Task: estimate the transition-state theory on r2SCAN+rVV10 result for the reaction Hf(NMe2)4 → C8H23HfN4* + H* (by C-H scission; Hf(NMe2)4 = tetrakis(dimethylamido)hafnium) at a full inhibitor layer of octylphosphonic acid (bound by OctPO3H2 → PC8H18O3* + ½ H2; 5.4 per nm²), less one molecule per cell, on clean (110) facet of W (1.48 nm² cell, gas at 10 Pa) (remark: not checked against measurements; from a constrained structure, not a true saddle; the inhibitors move aside, over an unknown barrier; the reference layer relaxed to a lower form; with estimated vibrations).
Answer: log10(A / s⁻¹) for the reaction from the adsorbed state at 250 °C 8.5 and log10 of the first-order rate constant for reaction of the adsorbed species, in s⁻¹, at 250 °C -51.6

Q: What does transition-state theory on HSE06-D3(BJ)//r2SCAN+rVV10 give for (cyclopentadienyl)trimethoxohafnium adsorbed on a full inhibitor layer of aniline (bound by aniline + OH* → C6H6N* + H2O; 4.2 per nm²), less one molecule per cell, on amorphous HfO2 with 6.7 OH per 100 Å² of surface (1.19 nm² cell) (remark: not checked against measurements; it binds more strongly between the inhibitors; one patch of a glass that a learned potential made; rates may be too high at low temperature; with estimated vibrations)?
A: The Arrhenius activation energy E_a,des for desorption of the intact molecule, T = 250 °C is 0.96 eV, the log10(k_des/s⁻¹) for molecular desorption at 150 °C is 6.9, the log10(k_des/s⁻¹) for molecular desorption at 250 °C is 9.1 and the log10(k_des/s⁻¹) for molecular desorption at 350 °C is 10.6.

Q: What does transition-state theory on optB88-vdW//r2SCAN+rVV10 give for MoF6 adsorbed on a full inhibitor layer of butanal (bound by butanal → C4H7O* + ½ H2; 5.9 per nm²), less one molecule per cell, on clean (110) facet of Mo (1.54 nm² cell, gas at 10 Pa) (remark: not checked against measurements; it binds more strongly between the inhibitors; the adsorbed precursor is ionized, so this holds only at about one per cell; with estimated vibrations)?
A: The log10 of the equilibrium site occupancy (fraction of sites) by the intact molecule at 400 °C, neglecting reactions is -0.3.

Q: What does r2SCAN+rVV10 give for Mo(C6H6)2 adsorbed on bare cubic TaN(100), distorted (1.54 nm² cell) (remark: a lower, reacted state exists; a structure isn't fully relaxed; the ideal slab's distortion is peculiar to this cell)?
A: The shortest C–Ta distance between the molecule and the surface (C in the molecule, Ta in the surface) is 2.37 Å, the adsorption-induced elongation of the molecule's longest-stretched Mo-C bond is 8 % and the net QTAIM (Bader) charge of the adsorbed species is -0.72 e.

Task: estimate the transition-state theory on rev-vdW-DF2//r2SCAN+rVV10 result for the reaction [C6H5N]H* + Y(MeCp)3 → [C6H5N]Y(MeCp)2* + MeCpH (Y(MeCp)3 = tris(methylcyclopentadienyl)yttrium) at a full inhibitor layer of aniline (bound by aniline → C6H6N* + ½ H2; 4.5 per nm²) on bare (100) face of TiN (1.78 nm² cell, gas at 10 Pa) (remark: not checked against measurements; from a constrained structure, not a true saddle; the final products' energy is unknown; with estimated vibrations).
Answer: log10(net TOF / s⁻¹) at 150 °C, without competing reactions -61.8, log10(net TOF / s⁻¹) at 250 °C, without competing reactions -50.2 and log10(net TOF / s⁻¹) at 350 °C, without competing reactions -42.3

Q: What does optB88-vdW//r2SCAN+rVV10 give for tetrakis(dimethylamido)hafnium adsorbed on a full inhibitor layer of octylphosphonic acid (bound by OctPO3H2 → PC8H18O3* + ½ H2; 5.7 per nm²), less one molecule per cell, on bare Ru(0001) (1.57 nm² cell) (remark: not checked against measurements; the reference layer relaxed to a lower form)?
A: The non-dissociative adsorption energy (negative if bound) is -1.01 eV.

Q: What does transition-state theory on r2SCAN+rVV10 give for the reaction [C4H9S]* + MoCl5 → Cl* + [C4H9S]MoCl4 at a full inhibitor layer of butanethiol (bound by BuSH → C4H9S* + ½ H2; 5.6 per nm²) on clean (110) facet of Cu (1.08 nm² cell, gas at 10 Pa) (remark: not checked against measurements; a lower path may exist; from a constrained structure, not a true saddle; the adsorbed precursor is ionized, so this holds only at about one per cell; the top may be a constrained point on the way into the layer; with estimated vibrations)?
A: The log10(A / s⁻¹) for the reaction from the adsorbed state at 400 °C is 12.2.

Task: estimate the r2SCAN+rVV10 result for the reaction Cl* + Hf(MeCp)2Me(OMe) → Me* + Hf(MeCp)2Cl(OMe) (Hf(MeCp)2Me(OMe) = methoxo(methyl)bis(methylcyclopentadienyl)hafnium) on Si(100) (2×1) reconstructed surface with every dimer atom capped by one Cl (1.18 nm² cell) (remark: this method missed its lab check on barriers; a lower path may exist; the saddle covers only part of the step).
Answer: activation energy E_a referenced to the adsorbed state 0.69 eV and E_TS relative to the separated reactants 0.06 eV

Task: estimate the r2SCAN+rVV10 result for (1-ethyl-1,4-cyclohexadiene)(ethylbenzene)ruthenium adsorbed on α-cristobalite SiO2(101) with 4.9 Si-H per nm² (1.63 nm² cell) (remark: not checked against measurements).
Answer: non-dissociative adsorption energy (negative if bound) -0.63 eV

Task: estimate the HSE06-D3(BJ)//r2SCAN+rVV10 result for the reaction [C5H4N]H* + HfCl4 → [C5H4N]HfCl3* + HCl at a full inhibitor layer of pyridine (bound by pyridine → C5H4N* + H*; 2.0 per nm²), less one molecule per cell, on amorphous MoO3 with 4.1 × 10¹⁴ OH/cm² (model of Mo native oxide) (1.46 nm² cell) (remark: not checked against measurements; one patch of a glass that a learned potential made).
Answer: ΔE, separated reactants → adsorbed products 0.43 eV

Q: What does HSE06-D3(BJ)//r2SCAN+rVV10 give for HfCl4 adsorbed on a full inhibitor layer of octylphosphonic acid (bound by OctPO3H2 + NH2* → PC8H18O3* + NH3; 4.3 per nm²), less one molecule per cell, on amorphous Si3N4 with surface densities of 4.3 NH2 and 4.3 NH per nm² (1.16 nm² cell) (remark: not checked against measurements; one patch of a glass that a learned potential made; the reference layer relaxed to a lower form; the slab has a lower form)?
A: The non-dissociative adsorption energy (negative if bound) is -0.42 eV.

Task: estimate the transition-state theory on r2SCAN+rVV10 result for the reaction Mo(cht)(CO)3 → C10H7MoO3* + H* (by C-H scission; Mo(cht)(CO)3 = tricarbonyl(cycloheptatriene)molybdenum) on clean (0001) facet of Co (0.84 nm² cell, gas at 10 Pa) (remark: this method missed its lab check on sticking probabilities; a higher saddle may lie on the way; a lower path may exist; crowded by its periodic images; other bonds change too; with estimated vibrations).
Answer: Arrhenius activation energy of the reaction from the adsorbed state at 250 °C 1.00 eV, log10(A / s⁻¹) for the reaction from the adsorbed state at 250 °C 13.1, log10 of the first-order rate constant for reaction of the adsorbed species, in s⁻¹, at 250 °C 3.4, log10 of the reverse rate constant in s⁻¹ at 250 °C 6.4 and decadic logarithm of the reaction probability per incident molecule at 250 °C 0.0

Q: What does transition-state theory on optB88-vdW//r2SCAN+rVV10 give for the reaction Hf(MeCp)2Me(OMe) → Hf(MeCp)2(OMe)* + Me* (Hf(MeCp)2Me(OMe) = methoxo(methyl)bis(methylcyclopentadienyl)hafnium) on amorphous Al2O3 with 7.2 F per nm² (2.22 nm² cell, gas at 10 Pa) (remark: r2SCAN+rVV10 missed its lab check on sticking probabilities; a lower path may exist; a structure isn't fully relaxed; one patch of a glass that a learned potential made; the slab has a lower form; with estimated vibrations)?
A: The log10 of the first-order rate constant for reaction of the adsorbed species, in s⁻¹, at 250 °C is -3.2.

Q: What does transition-state theory on r2SCAN+rVV10 give for tricarbonyl(trimethylenemethane)ruthenium adsorbed on a full inhibitor layer of 3-hexyne (bound by hexyne → C6H9* + ½ H2; 3.0 per nm²), less one molecule per cell, on clean (111) facet of Pt (1.67 nm² cell) (remark: not checked against measurements; it binds more strongly between the inhibitors; rates may be too high at low temperature; with estimated vibrations)?
A: The Arrhenius activation energy E_a,des for desorption of the intact molecule, T = 250 °C is 0.68 eV, the log10(A_des / s⁻¹) for molecular desorption at 250 °C is 18.9, the log10(k_des/s⁻¹) for molecular desorption at 150 °C is 10.8 and the log10(k_des/s⁻¹) for molecular desorption at 250 °C is 12.3.

Q: What does rev-vdW-DF2//r2SCAN+rVV10 give for HfCl4 adsorbed on a full inhibitor layer of butanethiol (bound by BuSH → C4H9S* + ½ H2; 6.5 per nm²), less one molecule per cell, on bare (110) face of NiAl (0.92 nm² cell) (remark: not checked against measurements; the reference layer relaxed to a lower form)?
A: The non-dissociative adsorption energy (negative if bound) is -0.35 eV.